Simulation summary

PBEsol predicts that TaMo [P4/nmm] (superlattice period 2 + 2) has a c-axis resistivity–mean free path product of 7.835 10⁻¹⁶ Ω m².
PET-OMat-S+D3(BJ) (machine-learned potential) gives NaAgIn₂Se₄ [Pc] (superlattice period 2 + 2) a volume per atom of 28.9 Å³/atom.
PBEsol+D3(BJ) gives In2PAs [P-4m2] a C44 of 38.81 GPa, a VRH Poisson's ratio of 0.302, a Vickers hardness predicted by an empirical model of 4.407 GPa, a longitudinal acoustic velocity (polycrystalline average) of 4.422 km s⁻¹, a speed of sound (shear waves, polycrystal) of 2.357 km s⁻¹ and a Debye temperature (elastic) of 262.9 K.
r2SCAN predicts that La6LuSc [Pmm2] (3 + 3 superlattice) has an average DOS within approximately ±0.4 eV of the Fermi level of 1.554 states/eV per atom.
PBE predicts that Sn₂Si₃Ge₃ [Pm] (superlattice period 1 + 1) has a density of 4.447 g/cc, an average nearest-neighbor distance of 2.466 Å, a lattice parameter a of 6.822 Å, a cell parameter along the b axis of 4.124 Å, a unit-cell edge length c of 7.163 Å and an angle between the a and c axes of the conventional cell of 90.10 deg.
vdW-DF-C09 gives WVSe₂Te₂ [P3m1] a magnetic moment per atom of 0.14 μB per atom.
PBEsol predicts that HfTiTa2Nb2C6 [P3m1] (2 + 2 superlattice) has a volume per atom of 11.0 Å³/atom.
rev-vdW-DF2 gives a two-dimensional crystal of MoSSe a formation energy per atom of -0.78 eV/atom.
vdW-DF gives a two-dimensional crystal of WSSe (2L, parallel, top-layer Se over bottom-layer W) (remark: doubtful) an electron affinity (EA) of 5.24 eV.
PBE predicts that RbLaZr2O6 [Amm2] (remark: doubtful) has a CBM effective mass of 0.79 mₑ.
HSE06 gives a two-dimensional crystal of ZrNBr (double layer, interlayer rotation 180°, Br at the N top site) a theoretical minimum vertical band gap of 3.135 eV.
rSCAN predicts that TiMoGe₂ [P6̄m2] has an average DOS within approximately ±0.4 eV of the Fermi level of 0.598 states/eV per atom.